- a shorted capacitor of wurtzite Al0.67Sc0.33N (0001) between Ru(0001) electrodes, 6 cation planes thick, ordered alloy with zigzag chains of the rarer cation, hcp Ru strained to fit the film, abrupt single-domain model, at the interface that the polarization points away from: r²SCAN+rVV10 (remark: not checked against measurements) distance between the film's outermost cation plane and the first electrode plane 2.56 Å, Δz_buckling (first electrode layer) 0.21 Å, σ_Bader (electrode half next to the interface) 2.07 e/nm², average net charge on the film's outermost nitrogen atoms from Bader analysis -1.92 e, greatest out-of-plane protrusion of the film's N atoms past its interfacial cation layer 0.81 Å
- a shorted capacitor of polar (Pca21) HfO2 (001) between B-ended ZrB2(0001) electrodes, 8 cation planes thick, AlB2-type ZrB2 strained to fit the film, abrupt single-domain model, polarization counted from cubic fluorite, at the interface that the polarization points toward: r²SCAN+rVV10 (remark: not checked against measurements; the film reconstructed here) distance between the film's outermost cation plane and the first electrode plane 2.15 Å, Δz_buckling (first electrode layer) 0.43 Å, σ_Bader (electrode half next to the interface) -1.34 e/nm², average net charge on the film's outermost oxygen atoms from Bader analysis -1.37 e, greatest out-of-plane protrusion of the film's O atoms past its interfacial cation layer 0.76 Å
- shorted MFM stack of RuAl(110)/o-Hf0.5Zr0.5O2(001) (Pca21)/RuAl(110), 4 cation planes thick, ordered alloy, CsCl-type RuAl strained to fit the film, abrupt single-domain model, polarization counted from cubic fluorite, at the interface that the polarization points toward: r²SCAN+rVV10 (remark: not checked against measurements; the film reconstructed here) distance between the film's outermost cation plane and the first electrode plane 2.42 Å, Δz_buckling (first electrode layer) 0.53 Å, σ_Bader (electrode half next to the interface) 0.57 e/nm², average net charge on the film's outermost oxygen atoms from Bader analysis -1.38 e, greatest out-of-plane protrusion of the film's O atoms past its interfacial cation layer 0.90 Å
- a shorted capacitor of wurtzite Al0.67Sc0.33N (0001) between MoO2-ended SrMoO3(001) electrodes, 8 cation planes thick, ordered alloy with zigzag chains of the rarer cation, cubic perovskite SrMoO3 strained to fit the film, single domain, polarity named as it started, at the interface that the polarization points toward: r²SCAN+rVV10 (remark: not checked against measurements; the film didn't stay uniform, so its phase and any polarization are only the starting ones; an electrode reconstructed; an interface reacted) distance between the film's outermost cation plane and the first electrode plane 1.94 Å, Δz_buckling (first electrode layer) 0.32 Å, σ_Bader (electrode half next to the interface) -4.26 e/nm², average net charge on the film's outermost nitrogen atoms from Bader analysis -2.19 e, greatest out-of-plane protrusion of the film's N atoms past its interfacial cation layer -0.21 Å